Simulation summary

[hybrid DFT (HSE06)] an O vacancy with added N near the interface of amorphous SiO2 on amorphous InGaZnO4 (model 2), 2.3 Å into the amorphous InGaZnO4 from interface 1 (remark: one site in one model; a metastable level; includes a wider rearrangement of the stack; an unsure charge correction; this method missed its lab check): (+3/+2) charge transition level above the VBM of amorphous InGaZnO4 = 1.11 eV